Calculated properties

wurtzite carborundum, initially wurtzite; LDA (remark: doubtful: it includes the strain energy of another functional's geometry); energy relative to the P63mc structure: 3.35 meV/atom